Computed values

According to DD-r2SCANH, AuIn5S4Se4 [P-42m] has a calculated Eg (direct) of 1.285 eV.
At the MN15 level, AuCd2AlSe4 [I-42m] (with the lattice vectors of AgCd2AlSe4) shows a calculated Eg (direct) of 2.514 eV.
According to GW (G0W0@PBE), GeS2 [I-42d] (at 2 GPa) has a calculated Eg (direct) of 3.780 eV.
At the HSE06 level, BeZn3Te4 [P-43m] (-3% biaxial strain parallel to (001)) shows a calculated Eg (direct) of 2.553 eV.
At the TASK level, ordered MgSe0.2Te0.8 [I-4m2] (-3% biaxial strain parallel to (001)) shows a calculated Eg (direct) of 4.125 eV.
According to AM05, ZrSiC2 [P3m1] (-1.2% biaxial strain parallel to (0001)) has a calculated Eg (direct) of 0.597 eV.
At the r2SCANh+SOC level, Cs2ThPbSeS3 [Pm] shows a calculated Eg (direct) of 2.846 eV.
According to r²SCAN, double perovskite Ba2ScNbO6 (under 4 GPa) has a calculated Eg (direct) of 3.269 eV.